First-principles data

With HSE06, we obtain for an O vacancy near the SiO₂/4H-SiC(112̄0) interface (2.2 Å deep in the a-SiO₂ layer measured from interface 2, bonded to 2 Si) (remark: one site in one model; shallow levels aren't counted) a lowest-energy charge state throughout the 4H-SiC gap of 0.00 e.
Calculations on a carbon dangling bond (three silicon neighbors) with added fluorine near the interface between Al₂O₃ and the (0001) face of 4H-SiC (distance from interface 2 1.1 Å, within 4H-SiC, (0001̄) C-face in contact with Al₂O₃) with HISS (remark: one site in one model; shallow levels aren't counted; a lower structure may be missing; the passivant also bonds to other atoms) yield a lowest-energy charge state throughout the 4H-SiC gap of 0.00 e.